r2SCAN gives Al-for-Ru substitution at the CSL interface of RuAl(110) and 3C-SiC(111) (Si-terminated) (one antisite atom per 1.64 nm², matched at 13:20 surface cells, rotated by 16.1°, SiC strained by 0.8% and -1.3%) (remark: not checked against measurements; an idealized interface, with no sites tried inside the SiC; the host has moments that may be an artifact; includes a transfer of charge that parted faces wouldn't have) a free-surface segregation energy from a substitutional site in bulk RuAl (negative if bound) (antisite atom on the SiC fracture surface) of -0.39 eV.